Q: What does HSE06 give for C occupying one O site near the interface between (001)-oriented bixbyite In₂O₃ and an amorphous Al₂O₃ overlayer (at a depth of 6.2 Å from interface 1 in bixbyite In₂O₃) (remark: one site in one model; a metastable level; includes a wider rearrangement of the stack; this method missed its lab check)?
A: The E(+3/+2) − EV in bixbyite In₂O₃ is 2.28 eV.